Computed values

Q: What does PET-OMAD-S (machine-learned potential) give for Ag₃MgCa₂ (space group P3̄m1)?
A: The lowest zone-centre optic mode frequency (negative when imaginary) is 23.57 cm^-1.

Q: What does AM05 give for the (101) surface of ZrCo2Ni4 (space group I4/mmm) (7.3 Å film)?
A: The net spin moment is 0.61 μB/atom.